Calculated properties

| crystal | symmetry | case | method | result |
|---|---|---|---|---|
| SbSBr | Pnma, no. 62 | - | r2SCAN+D4 with independent particles and HSE06's gap | spread of the onset of absorption between polarisations 0.24 eV |
| CaNaIBr2 | P-1, no. 2 | - | r2SCAN | electronic permittivity by r2SCAN 3.05 |
| LaB2N3 | Fdd2 | - | r2SCAN | density 4.40 g/cm³; cohesive energy 6.37 eV/atom |
| CaBa2Br6 | Immm, no. 71 | - | HSE06 | calculated least direct gap 5.51 eV |
| ReGdLiH6 | R3m, no. 160 | - | r2SCAN | highest vibration at Γ, without the longitudinal shift 1928 cm⁻¹; lowest optical vibration 116 cm⁻¹; frequency of H in step with its own copies 1150 cm⁻¹ |
| Hf2HgB2Te | P-3m1 | - | r2SCAN+rVV10 | density 11.66 g/cm³; energy above competing phases 163 meV/atom; cohesive energy 5.54 eV/atom; states at Fermi level 0.34 per eV per atom |
| AuSbTe | P3m1 | - | linear response in PBEsol | electron-phonon coupling λ 0.64 |
| Zr2MnLi4Cl12 | Cmmm, no. 65 | - | PBEsol, quasi-harmonic to first order | mean linear thermal expansion at 300 K by PBEsol 38.7 10⁻⁶/K; mean Grüneisen parameter at 300 K by PBEsol 1.23; thermal pressure coefficient at 300 K by PBEsol 2.19 MPa/K |
| SbSCl | Pnma, no. 62 | - | a calculation of effective masses (r2SCAN on HSE06+D3's structure, without spin-orbit coupling) | mean hole mass 0.71 mₑ; density-of-states mass of the electrons 1.22 mₑ; electron mass in the lightest direction in r2SCAN 0.30 mₑ; electron mass in the heaviest direction 1.72 mₑ; electrons' distance to the next band at their edge 0.39 eV; density-of-states mass of the holes 1.14 mₑ |
| RhSbS | P2_13, no. 198 | - | r2SCAN+rVV10 | mean electron mass 2.27 m_e |
| Ti3N2H | R3m, no. 160 | - | PBEsol | net moment 0.00 μB/atom |
| ReLiN2 | P6_3/mmc, no. 194 | temperature: 300 | r2SCAN | lattice thermal conductivity in its best direction at 300 K by the Boltzmann equation in r2SCAN 73.45 W/(m K); lattice thermal conductivity in r2SCAN at 300 K in the worst direction 9.31 W/(m K); ratio of the lattice thermal conductivity in r2SCAN at 300 K in the best direction to that in the worst 7.9; mean lattice thermal conductivity with one isotope of each element at 300 K by the Boltzmann equation in r2SCAN 54.20 W/(m K); mean width of the phonons, as a share of their frequency, in r2SCAN at 300 K 1.3 %; share of the lattice thermal conductivity that is tunnelling between modes at 300 K by the Boltzmann equation in r2SCAN 0.0 % |
| BaMg4B5 | P4/mmm | - | r2SCAN | width of the hyperbolic range of photon energy 0.00 eV; chroma C* 15; lightness L* 88; redness a* 3; yellowness b* 15; least plasma energy over polarisations 0.80 eV |
| Bi4Pd4Hf3 | Amm2, no. 38 | - | r2SCAN with spin-orbit coupling | share of the conduction edge's spins on one axis in r2SCAN 55 %; valley splitting of the valence edge in r2SCAN 0.000 meV |
| Ag3IBr3Cl | C2/m | - | r2SCAN+rVV10 | energy of formation -0.36 eV/atom |
| PdLiSb | F-43m, no. 216 | - | r2SCAN+rVV10 | volume 19.1 Å³/atom |